the reaction [CH3][N]1[Si]2[N]([CH3])[C]12[CH3]* → cyclo[C(CH3)N(CH3)SiN(CH3)]* on Ru(10-11) was studied in optB88-vdW//rev-vdW-DF2 (remark: the same calculation in rev-vdW-DF2 missed its lab check; a bond is so stretched that an adsorbate may be little more than its pieces; the barrier may be far too high, as the path may not begin at the reactant's lowest pose; further bonds break past the saddle), where its activation barrier from the adsorbed reactant equals 0.58 eV.

Within optB88-vdW//rev-vdW-DF2, the dissociation of adsorbed CH2N into adsorbed CH2 and N on Ir(111) (remark: the same calculation in rev-vdW-DF2 missed its lab check) is found to have an activation barrier from the adsorbed reactant of 1.56 eV.